formula, space group, method, volume [Å^3/atom]
LuAlO3, R32, DFT (LDA), 10.7
NiCuAl₆, No. 187, DFT (LDA), 14.5